DFT results

r2SCAN+rVV10 predicts that a gain peak (mostly the Si-H stretch of SiH bonded to three Si) in the infrared difference spectrum (after less before, reacting groups only, field normal to the surface, 20 cm-1 line width) of the step SiH4(g) → SiH3* + H* (at two neighbouring top atoms (bare Si and bare Si)) on Si(111) covered with hydrogen except at the reacting site (1.2 nm² cell) (remark: the product may have lower forms) has a harmonic wavenumber of 2145 cm-1.

DFT-PBEsol gives the band of the rock of CH3 bonded to N (the 2nd highest in wavenumber of 3 such; 3 modes per cell) at the reacting site before the step O-H* + O-Hf(C5H5)(NMe2)2* → (O)2Hf(C5H5)(NMe2)* + HNMe2 (earlier: HfCp(NMe2)3 binds at O-H and loses NMe2 as HNMe2) on amorphous SiO2 with 4.1 OH per nm² (1.5 nm² cell) (remark: such values missed their lab check in r2SCAN+rVV10; one small patch, and a learned potential made the glass) a harmonic wavenumber (intensity-weighted mean) of 1148 cm-1.